Simulation summary

crystal & system & method & remark & net Ru deposition per ALD cycle at 400 °C [atoms/nm²] \\
\hline
ruthenium thermal ALD on the Ru(0001) surface by alternating Ru(TMM)(CO)$_{3}$ and H$_{2}$ pulses & doses: 10 Pa for 2 s then 100 Pa for 10 s, with 5 s purges, tmm: trimethylenemethane & a mean-field microkinetic model on optB88-vdW//rev-vdW-DF2 (worse than guessing on published processes) & this model missed its lab check; the model has no sink for the precursor's carbon, so any that stays limits growth; unlimited, CVD-like growth from an endless supply of gas, with solid C favoured; the precursor alone deposits more if its residues can form a compound & 6.2 \\